First-principles data

We ran r²SCAN on the N–H complex (N(O)–H(i)) in rhombohedral perovskite LaAlO3 (charge 0, C1 symmetry, atom: the defect's H, with 1 N and 2 La as neighbours) and found that its length of the H...O contact with the closest acceptor toward which N-H is directed is 2.02 angstrom, its donor–acceptor distance d(N···O) for the closest acceptor faced by N–H is 2.72 angstrom and its donor–hydrogen–acceptor angle for N–H and the nearest acceptor it faces (O) is 125 deg.

When the N–H complex (N(O)–H(i)) in hexagonal GeO2 (charge 0, C1 symmetry, atom: the defect's H, with 1 N as neighbours) is calculated with r²SCAN, the length of the H...O contact with the closest acceptor toward which N-H is directed is 2.24 angstrom, the donor–acceptor distance d(N···O) for the closest acceptor faced by N–H is 3.26 angstrom and the donor–hydrogen–acceptor angle for N–H and the nearest acceptor it faces (O) is 171 deg.